First-principles data

| compound | case | theory | remark | result |
|---|---|---|---|---|
| gas-phase dissociative ionization e⁻ + Mg(NEt2)(OH) → Mg(OH)⁺ + NEt2 + 2 e⁻ | - | r²SCAN-D4//ωB97X-D3(BJ) | not checked against measurements | thermochemical onset at 0 K 10.20 eV |
| bare Si(100), with buckled dimers (p(2×2)) | O atom (in CHO2; bonded to C, and to Si of the surface) of reacted HCOOH (split into CHO2 (on Si) and H (on Si)), coverage 0.85 per nm² | r²SCAN on r²SCAN+rVV10 geometries | other products may be lower | ground-state partial charge on O from Bader analysis -1.39 e; atoms-in-molecules (AIM) charge on O with the core vacancy present and its charge counted -0.81 e; Bader electrons gained by the adsorbate upon core-hole creation (overestimates the charge transfer) 0.20 |
| dissociation of adsorbed Ru(CH₂CHCHCH₂) into Ru* and CH₂CHCHCH₂* on Ru(0001) | - | RPBE//rev-vdW-DF2 | this method puts whole depositions too far uphill | energy change of the surface reaction, each species adsorbed on its own 0.12 eV |
| amorphous In-Ga oxide (In:Ga = 3:1) | O atom (bonded to 3 In and 1 Ga; 2.82 Å from the defect) at an O vacancy holding one H (charge +1; as H on metal; the missing O was bonded to 3 In and 1 Ga; nearest metals In at 2.0 Å, In at 2.2 Å, In at 2.3 Å, Ga at 2.9 Å and In at 3.7 Å) | HSE06 on r²SCAN geometries | such values missed their lab check; a learned potential made the glass | C_Q(¹⁷O) 2.98 MHz |